First-principles data

r²SCAN gives HfMoN6Ti4 in C2/m a volume of 10.0 Å³ per atom.
GGA-PBEsol gives In3GaAl2As2Sb4 in P1 a volume of 29.5 Å³ per atom.
GGA-PBEsol gives SbSc6Se5 in C2/m a volume of 20.4 Å³ per atom.
PET-OMat-S (machine-learned potential) predicts that SiGe2N4 in P21/m has a volume of 12.0 Å³ per atom.
MACE-MPA-0 (machine-learned potential) gives Hf2O5Zn in Cmcm a volume of 13.8 Å³ per atom.
GGA-PBEsol predicts that GeNi4Pd4Sn3 in Cm has a volume of 14.9 Å³ per atom.
r2SCAN+D3(BJ)-ATM gives Ca4Pd5Zr in P4/mmm a volume of 20.7 Å³ per atom.
MACE-MPA-0 (machine-learned potential) predicts that CaPbS2 in P4/mmm has a volume of 25.5 Å³ per atom.